Task: estimate the HSE06 (relaxed in HSE06) + transition-state theory with r2SCAN prefactors result for low-density amorphous InGaZnO₄ (5.24 g/cm³) with an O vacancy (realization no. 2 of the 168-atom cell) (remark: a learned potential made the glass; not checked against measurements).
Answer: log10 D (cm²/s) at 100 °C, q = +2 -22.8, log10 D (cm²/s) at 200 °C, q = +2 -18.4, log10 D (cm²/s) at 300 °C, q = +2 -15.6 and log10 D (cm²/s) at 400 °C, q = +2 -13.7